We ran DFT-HSE06 on trigonal ordered Cs0.5Na0.5NH2 in #154 and found that its calculated minimum direct band gap is 3.43 eV and its calculated E_gap with SO coupling is 3.32 eV.
We ran r2SCAN+U+rVV10 on Cs2CdVBr6 in Fm-3m and found that its calculated minimum direct band gap is 1.81 eV.
We ran DFT-HSE06 on Cs2AuHCl6 in I4/mmm and found that its calculated minimum direct band gap is 2.79 eV, its calculated E_gap with SO coupling is 2.78 eV and its calculated E_g^dir (with SOC) is 2.80 eV.
We ran DFT-HSE06 on monoclinic Tl3CrU2S6 in #12 and found that its calculated minimum direct band gap is 0.44 eV.